According to DFT (r2SCAN), MoRhGeAs (space group P2_1/m) has a density of 9.12 g/cm³, a cohesive energy of 4.75 eV/atom and a states at Fermi level of 0.446 per eV per atom.

According to r2SCAN+rVV10, RbAg3S2 (space group C2/m) has a formation energy of -0.49 eV/atom.

According to r2SCANh, Pb2ZrTiO6 (PZT 50/50) (space group I4mm) has a formation energy of -2.62 eV/atom.

According to DFT (r2SCAN), UFeGa (space group P-62m) has a density of 11.74 g/cm³, an energy above competing phases of 134 meV/atom, a cohesive energy of 4.45 eV/atom and a states at Fermi level of 1.17 per eV per atom.

According to r2SCAN+U, CaFeF6 (space group C2/c) (remark: the magnetic order is undecided) has a magnetic moment of 0.00 μB/atom.

At the r2SCAN+rVV10 level, ThIrC6 (space group P6/mmm) shows a density of 8.60 g/cm³, an energy above competing phases of 78 meV/atom, a cohesive energy of 7.72 eV/atom and a states at Fermi level of 0.35 per eV per atom.

At the DFT (r2SCAN) level, RbAuF2 (space group R-3m) shows a formation energy of -1.83 eV/atom.

According to DFT (r2SCAN), CsPO3 (cesium metaphosphate) (space group P2_1/c) has a volume of 18.7 Å³/atom.

At the hybrid DFT (HSE06) level, Cs3NaPd2H4 (space group Cmcm) shows a calculated band gap of 1.36 eV.

According to r2SCAN+rVV10, Zr2CO2 (space group P-3m1) has a magnetic moment of 0.00 μB/atom.

According to DFT (PBE), Cs2Au2SnS4 (space group Fddd) has a formation energy of -0.73 eV/atom.

According to r2SCAN+rVV10, CuBrCl5 (space group P-1) (remark: the magnetic order is undecided) has a magnetic moment of 0.14 μB/atom.

At the hybrid DFT (HSE06) level, KTlF4 (space group P4/mmm) shows a calculated least direct gap of 4.09 eV.

According to r2SCAN+U fit to orders, mean field, monoclinic double perovskite Lu2NiMnO6 (transition: Curie) has a mean-field Curie temperature by the fit to orders of 126 K.

At the DFT (r2SCAN) level, Hf7Ta4Co8 (space group I4/mmm) shows a volume of 16.1 Å³/atom.

At the DFT (PBE) level, TaIr (space group Pnma) shows a formation energy of -0.57 eV/atom.